First-principles data

Compound & Space group & Case & Functional & Result \\
\hline
VMgO3 & Cmcm & Cd atom occupying a vanadium lattice site, 1 in 8 & HSE06 & substitution energy E_sub 6.86 eV \\
CoLiCs2C6N6 & Fm-3m & neutral vacant Cs site, 32-atom cell & r2SCAN & avg. 1NN radial relaxation around the defect (+ outward, − inward) 0.025 Å; maximum host-atom displacement 0.084 Å \\